Computed values

* Ta5Ru6Pt in C2/m, neutral Ta vacancy (site 2 of 3), 24-atom host supercell, chemical potentials taken from the elemental phases: MS0 (remark: doubtful: it includes the strain energy of another functional's geometry) ΔEf 3.42 eV
* CdHg7S3Te5 in P1, neutral Hg vacancy (site 4 of 7), 32-atom host supercell, chemical potentials taken from the elemental phases: TM (remark: doubtful: it includes the strain energy of another functional's geometry) ΔEf 1.49 eV
* Ga5Al3P8 in Cm, neutral Ga vacancy (site 1 of 5), 32-atom cell, from the pure elements: PET-OMat-S (machine-learned potential) ΔEf 4.27 eV
* PtNb2S6, neutral Nb vacancy in a sheet, 27-atom cell, from the pure elements: r2SCAN meta-GGA ΔEf 6.76 eV
* MgHg2Zn5S8 in P3m1, neutral Hg vacancy (site 1 of 2), 48-atom cell, from the pure elements: BEEF-vdW (remark: doubtful: it includes the strain energy of another functional's geometry) ΔEf 1.31 eV
* wolframite-type FeVO4 in P2/c, neutral O interstitial, 24-atom cell, from the pure elements: r2SCAN+rVV10 (remark: not the ground state; doubtful: it includes the strain energy of another functional's geometry) ΔEf 2.35 eV
* LaAuN in P4/nmm, neutral N vacancy, 24-atom cell, from the pure elements: DFT (PBEsol) ΔEf 0.78 eV
* CaCu3S3 in R-3, neutral Cu-on-S antisite, 28-atom host supercell, chemical potentials taken from the elemental phases: DFT (PBEsol) ΔEf 2.89 eV
* Pb4Cd3S7 in Cm, neutral H interstitial, 42-atom cell, from the pure elements: HSE06 hybrid DFT (remark: doubtful: it includes the strain energy of another functional's geometry) ΔEf 1.65 eV
* HfTiNi2Si8 in P1, neutral Si vacancy (site 7 of 8), 36-atom host supercell, chemical potentials taken from the elemental phases: DFT (PBEsol) ΔEf 1.71 eV
* Sr2Au3Zn4Sn in P-4m2, neutral Au vacancy (4-fold site), 30-atom host supercell, chemical potentials taken from the elemental phases: DFT (PBEsol) ΔEf 1.22 eV
* HfZr3NbN5 in R3m, neutral B interstitial, 30-atom host supercell, chemical potentials taken from the elemental phases: BEEF-vdW (remark: doubtful: it includes the strain energy of another functional's geometry) ΔEf 3.88 eV
* Cs2CuAuI6 in I4/mmm, neutral Cs self-interstitial, 30-atom host supercell, chemical potentials taken from the elemental phases: r2SCAN+D4 (remark: doubtful: it includes the strain energy of another functional's geometry) ΔEf -1.62 eV
* Y2CrPt3Si4 in P-4m2, neutral Pt vacancy (5-fold site), 30-atom host supercell, chemical potentials taken from the elemental phases: PET-OMat-S (machine-learned potential) ΔEf 2.78 eV
* MgZn5S2Se4 in Cm, neutral Zn vacancy (site 1 of 5), 24-atom cell, from the pure elements: rev-vdW-DF2 (remark: doubtful: it includes the strain energy of another functional's geometry) ΔEf 3.35 eV
* HgZn5Se3Te3 in Cm, neutral Zn vacancy (site 4 of 5), 36-atom host supercell, chemical potentials taken from the elemental phases: PET-MAD-S 1.6 (machine-learned potential) ΔEf 2.56 eV